Calculated properties

Formula & System & Functional & Remark & Result \\
\hline
bare Ir(111) & reaction C4H9S* → C4H9* + S* at a full inhibitor layer of butanethiol (bound by BuSH → C4H9S* + ½ H2; 5.7 per nm²), 1.59 nm² cell & r2SCAN+rVV10 & this method missed its lab check on layers' densities and losses & activation barrier 0.66 eV \\
a-HfO₂ with a surface OH coverage of 6.7 per nm² & reaction C6H6N* + H2O → aniline + OH* at a full inhibitor layer of aniline (bound by aniline + OH* → C6H6N* + H2O; 4.2 per nm²), cell footprint 1.19 nm² & HSE06-D3(BJ)//r2SCAN+rVV10 & r2SCAN+rVV10 missed its lab check on layers' densities and losses; a higher saddle may lie on the way; one patch of a glass that a learned potential made & E_a from the adsorbed state 0.70 eV; ΔE‡ relative to the separated reactants -0.22 eV \\
bare cubic TaN(100), distorted & reaction HfCp2Cl2 → Hf(C5H5)2Cl* + Cl* (HfCp2Cl2 = dichlorobis(cyclopentadienyl)hafnium), 1.54 nm² cell & r2SCAN+rVV10 & this method missed its lab check on barriers; a structure isn't fully relaxed; its electronic state is in doubt; the ideal slab's distortion is peculiar to this cell & E_a from the adsorbed state 0.34 eV \\
non-crystalline Si₃N₄ with areal densities of 4.3 F and 4.3 NH per square nanometre & reaction N-H* + Ru(PhEt)(Et-chd) → N-Ru(Et-chd)(PhEt·H)* (Ru(PhEt)(Et-chd) = (1-ethyl-1,4-cyclohexadiene)(ethylbenzene)ruthenium), cell footprint 1.16 nm² & optB88-vdW//r2SCAN+rVV10 & r2SCAN+rVV10 missed its lab check on barriers; a higher saddle may lie on the way; a lower path may exist; crowded by its periodic images; its edge-sharing tetrahedra may be unusually reactive; one patch of a glass that a learned potential made; the slab has a lower form & E_a from the adsorbed state 2.23 eV \\
clean (001) surface of C54-type TiSi₂ & reaction C2H5O* + H2 → EtOH + H* at a full inhibitor layer of ethanol (bound by EtOH → C2H5O* + H*; 5.1 per nm²), cell footprint 1.57 nm² & r2SCAN+rVV10 & this method missed its lab check on layers' densities and losses; the reference surface relaxed to a lower form; the slab has a lower form; the surface rearranged as it relaxed & E_a from the adsorbed state 0.86 eV; ΔE‡ relative to the separated reactants 0.82 eV \\
a-MoO₃ surface (4.1 OH nm⁻²) representing the native oxide of molybdenum & reaction Ru(EtCp)(dmpd) → RuC14H20* (in which its Ru-C bond parts; Ru(EtCp)(dmpd) = (2,4-dimethylpentadienyl)(ethylcyclopentadienyl)ruthenium), cell footprint 1.46 nm² & HSE06-D3(BJ)//r2SCAN+rVV10 & r2SCAN+rVV10 missed its lab check on barriers; a spin crossing wasn't calculated; an approximate top, which may be no true saddle; an electron probably moves on adsorption; its electronic state is in doubt; one patch of a glass that a learned potential made; the adsorbed molecule is an ion; the path was followed in a higher electronic state & E_a from the adsorbed state 1.23 eV \\
Cu₂O(100) with 5.6 bridging OH per nm² (a model of copper's native oxide), carrying the product of O-H* + MoF₆ → O-MoF₅* + HF & reaction MoF5* + H2 → MoHF4* + HF, cell footprint 1.43 nm² & r2SCAN+rVV10 & not checked against measurements; a lower path may exist; a spin crossing wasn't calculated; the precursor's own reaction is doubtful; the saddle covers only part of the step & E_a from the adsorbed state 1.14 eV; ΔE‡ relative to the separated reactants 1.08 eV \\
Si(100)(2×1) saturated with one NH₂/H pair per dimer (all NH₂ on one side of the row) & reaction Mo(CO)6 → Mo(CO)5* + CO, cell footprint 1.18 nm² & ωB97M-V//r2SCAN+rVV10 & r2SCAN+rVV10 missed its lab check on barriers & E_a from the adsorbed state 1.47 eV; ΔE‡ relative to the separated reactants 0.89 eV \\
clean TiN(100) & reaction Y(MeCp)3 → C18H20Y* + H* (by C-H scission, on the surface's metal atoms; Y(MeCp)3 = tris(methylcyclopentadienyl)yttrium) at a full inhibitor layer of butanethiol (bound by BuSH → C4H9S* + ½ H2; 5.6 per nm²), cell footprint 1.78 nm² & optB88-vdW//r2SCAN+rVV10 & not checked against measurements; from a constrained structure, not a true saddle; its electronic state is in doubt; the inhibitors move aside, over an unknown barrier; the reference layer relaxed to a lower form & E_a from the adsorbed state 5.48 eV \\
disordered RuO₂ layer on Ru(0001), with 3.8 OH per nm² (a model of ruthenium's native oxide) & reaction hexyne → C6H9* + H* (by C-H scission; hexyne = 3-hexyne), cell footprint 1.57 nm² & rev-vdW-DF2//r2SCAN+rVV10 & r2SCAN+rVV10 missed its lab check on barriers; its electronic state is in doubt; one patch of a glass that a learned potential made & E_a from the adsorbed state 1.18 eV; ΔE‡ relative to the separated reactants 0.18 eV \\
amorphous WO3 with 4.1 OH per nm² (a model of tungsten's native oxide), carrying the product of O-H* + MoOCl4 → O-MoOCl3* + HCl & reaction MoOCl3* + H2 → MoHOCl2* + HCl, 1.46 nm² cell & ωB97M-V//r2SCAN+rVV10 & not checked against measurements; one patch of a glass that a learned potential made; the precursor's own reaction is doubtful; the reference surface relaxed to a lower form & E_a from the adsorbed state 1.30 eV; ΔE‡ relative to the separated reactants 1.17 eV; adsorbed-product state energy with respect to the isolated reactants 0.38 eV; ΔE, separated reactants → separated products 0.69 eV; desorption energy of the gaseous by-product 0.31 eV \\
dried amorphous SiO₂ with 1.4 × 10¹⁴ free OH/cm² and strained, exposed surface Si & reaction Mo(PhEt)2 → Mo(PhEt)* + PhEt (with further changes of bonds; Mo(PhEt)2 = bis(ethylbenzene)molybdenum), cell footprint 1.45 nm² & optB88-vdW//r2SCAN+rVV10 & r2SCAN+rVV10 missed its lab check on barriers; a lower path may exist; a spin crossing wasn't calculated; one patch of a glass that a learned potential made; other bonds change too; the path was followed in a higher electronic state; the saddle may be that of another motion; the slab has a lower form & E_a from the adsorbed state 1.08 eV; ΔE‡ relative to the separated reactants -0.29 eV \\
a-TiO₂ with chemisorbed Mo(NtBu)2(NMe2) (OH: 4.1 nm⁻², bound through O, formed from Mo(NtBu)2(NMe2)2 + O-H* with HNMe2 released) & reaction Mo(NtBu)2(NMe2)* + H2 → MoH(NtBu)2* + HNMe2 (with further changes of bonds), cell footprint 1.46 nm² & optB88-vdW//r2SCAN+rVV10 & not checked against measurements; one patch of a glass that a learned potential made; other bonds change too; the precursor's own reaction is doubtful & E_a from the adsorbed state 0.50 eV; ΔE‡ relative to the separated reactants 0.37 eV; adsorbed-product state energy with respect to the isolated reactants -0.58 eV; ΔE, separated reactants → separated products 0.52 eV; desorption energy of the gaseous by-product 1.10 eV \\
AlN(0001), with NH2 on three in four of the top Al atoms and NH3 on the rest, carrying the product of N-H* + Ru(EtCp)(NC4H4) → N-Ru(EtCp)* + pyrrole & reaction Ru(EtCp)* + H2 → RuH* + EtCpH, cell footprint 1.00 nm² & HSE06-D3(BJ)//r2SCAN+rVV10 & not checked against measurements; a higher saddle may lie on the way; the polar slab has an unscreened field; the precursor's own reaction is doubtful & E_a from the adsorbed state 1.29 eV; ΔE‡ relative to the separated reactants 1.20 eV \\
Si₀.₅Ge₀.₅(100)(2×1) at 1 ML Cl coverage (one Cl on each dimer atom) & reaction GeCl4 → GeCl3* + Cl* (opening one of the surface's Si-Ge bonds), cell footprint 1.22 nm² & rev-vdW-DF2//r2SCAN+rVV10 & r2SCAN+rVV10 missed its lab check on barriers; a lower path may exist; one random arrangement of the alloy & E_a from the adsorbed state 2.55 eV; ΔE‡ relative to the separated reactants 2.28 eV \\
bare WC(0001), W termination & reaction Hf(NEtMe)4 → Hf(NEtMe)3* + NEtMe* (Hf(NEtMe)4 = tetrakis(ethylmethylamido)hafnium), cell footprint 0.88 nm² & optB88-vdW//r2SCAN+rVV10 & r2SCAN+rVV10 missed its lab check on barriers; a lower, reacted state exists; crowded by its periodic images & E_a from the adsorbed state 0.90 eV \\
clean Ta(110) surface & reaction Hf(NMe2)4 → C8H23HfN4* + H* (by C-H scission; Hf(NMe2)4 = tetrakis(dimethylamido)hafnium), cell footprint 1.23 nm² & RPBE//r2SCAN+rVV10 & r2SCAN+rVV10 missed its lab check on barriers & E_a from the adsorbed state 0.50 eV; ΔE‡ relative to the separated reactants 0.39 eV \\
bare Cu(100) & reaction Ru(EtCp)2 → C14H17Ru* + H* (by C-H scission; Ru(EtCp)2 = bis(ethylcyclopentadienyl)ruthenium) at a full inhibitor layer of aniline (bound by aniline → C6H6N* + ½ H2; 3.9 per nm²), less one molecule per cell,, 1.01 nm² cell & rev-vdW-DF2//r2SCAN+rVV10 & not checked against measurements; crowded by its periodic images; the inhibitors move aside, over an unknown barrier & E_a from the adsorbed state 1.54 eV \\
H/Co(0001) (θ = 1 ML, fcc hollows) & reaction Ru(tmm)(CO)3 → C7H5O3Ru* + H* (by C-H scission; Ru(tmm)(CO)3 = tricarbonyl(trimethylenemethane)ruthenium), cell footprint 0.84 nm² & r2SCAN+rVV10 & this method missed its lab check on barriers & E_a from the adsorbed state 2.25 eV; ΔE‡ relative to the separated reactants 1.75 eV \\
Ru(0001), with a quarter layer of O in hcp hollows (2×2) & reaction HfCp(NMe2)3 → Hf(NMe2)3* + C5H5* (HfCp(NMe2)3 = (cyclopentadienyl)tris(dimethylamido)hafnium), 1.01 nm² cell & RPBE//r2SCAN+rVV10 & r2SCAN+rVV10 missed its lab check on barriers; crowded by its periodic images; from a constrained structure, not a true saddle; the adsorbed molecule has a nearly broken bond & E_a from the adsorbed state 0.67 eV \\
amorphous Al₂O₃ bearing 7.2 fluorine atoms per square nanometer & reaction Hf(MeCp)2Me(OMe) → Hf(MeCp)2(OMe)* + Me* (Hf(MeCp)2Me(OMe) = methoxo(methyl)bis(methylcyclopentadienyl)hafnium), cell footprint 2.22 nm² & ωB97M-V//r2SCAN+rVV10 & r2SCAN+rVV10 missed its lab check on barriers; a lower path may exist; a structure isn't fully relaxed; one patch of a glass that a learned potential made; the slab has a lower form & E_a from the adsorbed state 1.85 eV; ΔE‡ relative to the separated reactants -0.53 eV \\
4H-SiC(0001) with each outermost Si atom capped by a single OH & reaction O-H* + Ru(PhEt)(Et-chd) → O-Ru(Et-chd)(PhEt·H)* (Ru(PhEt)(Et-chd) = (1-ethyl-1,4-cyclohexadiene)(ethylbenzene)ruthenium), cell footprint 0.98 nm² & HSE06-D3(BJ)//r2SCAN+rVV10 & r2SCAN+rVV10 missed its lab check on barriers; a lower path may exist; crowded by its periodic images; on the hexagonally stacked one of this polytype's two terraces & E_a from the adsorbed state 2.41 eV; ΔE‡ relative to the separated reactants 1.48 eV \\
clean W(110) surface & reaction CH3S* + H2O → MeSH + OH* at a full inhibitor layer of methanethiol (bound by MeSH → CH3S* + ½ H2; 8.1 per nm²), cell footprint 1.48 nm² & r2SCAN+rVV10 & this method missed its lab check on layers' densities and losses; a higher saddle may lie on the way; other bonds change too & E_a from the adsorbed state 1.52 eV; ΔE‡ relative to the separated reactants 1.18 eV \\
clean Pt(111) surface & reaction C6H15O3Si* + H2 → Si(nPr)(OMe)3 + H* at a full inhibitor layer of trimethoxy(propyl)silane (bound by Si(nPr)(OMe)3 → SiC6H15O3* + ½ H2; 1.8 per nm²), cell footprint 1.67 nm² & r2SCAN+rVV10 & this method missed its lab check on layers' densities and losses; the saddle may be that of another motion & E_a from the adsorbed state 0.21 eV; ΔE‡ relative to the separated reactants 0.12 eV; largest barrier from a minimum on the path itself 0.74 eV \\
H-capped germanium (100)-(2×1) surface, one H on each atom of the dimers & reaction PH2(tBu) → PH2* + tBu* (PH2(tBu) = (tert-butyl)phosphine), cell footprint 1.28 nm² & optB88-vdW//r2SCAN+rVV10 & r2SCAN+rVV10 missed its lab check on barriers; a higher saddle may lie on the way; a lower path may exist & E_a from the adsorbed state 3.14 eV; ΔE‡ relative to the separated reactants 2.71 eV \\
hydroxylated monoclinic ZrO2(-111), with 4.5 bridging OH per nm², carrying the product of O-H* + Ru(EtCp)(dmpd) → O-Ru(EtCp)* + Hdmpd & reaction Ru(EtCp)* + H2 → RuH* + EtCpH, cell footprint 1.33 nm² & optB88-vdW//r2SCAN+rVV10 & not checked against measurements; a barrierless path may exist; from a constrained structure, not a true saddle; includes a rearrangement of the surface & E_a from the adsorbed state 0.30 eV \\